Simulation summary

Mo3Se3Br (R-3), temperature: 300 by Boltzmann equation in PET-OMat, on a structure that the potential relaxed and DFT didn't → mode-averaged relative phonon linewidth ⟨Γ/ω⟩ (MLFF + BTE, 300 K) 1.20 %, off-diagonal share of the lattice thermal conductivity at 300 K in an MLIP-based BTE calculation 2.29 %, proportion of heat-carrying phonon scattering due to 4-phonon interactions at 300 K (Peierls-Boltzmann equation, machine-learning force field) 5.9 %, cutoff MFP giving half of the total lattice thermal conductivity at 300 K by the BTE with a machine-learned force field 61.1 nm